First-principles data

Q: What does transition-state theory on HSE06-D3(BJ)//r2SCAN+rVV10 give for the reaction [C2H6N]* + MoO2Cl2 → Cl* + [C2H6N]MoO2Cl at a full inhibitor layer of (dimethylamino)trimethylsilane (bound by SiMe3(NMe2) + F* → C2H6N* + SiC3H9F; 2.5 per nm²) on a-HfO₂ (F coverage: 6.7 nm⁻²) (1.19 nm² cell, gas at 10 Pa) (remark: not checked against measurements; from a constrained structure, not a true saddle; one patch of a glass that a learned potential made; the slab has a lower form; with estimated vibrations)?
A: The log10 of the net turnover frequency in s⁻¹ at 250 °C, neglecting competing reactions is -0.4, the log10 of the net turnover frequency in s⁻¹ at 400 °C, neglecting competing reactions is -0.5 and the log10 of the net turnover frequency in s⁻¹ at 550 °C, neglecting competing reactions is -0.5.